First-principles data

We ran r2SCAN on the symmetric Σ13(320)[001] tilt boundary in an fcc gold bicrystal and found that its smallest distance between two Au atoms is 2.65 Å.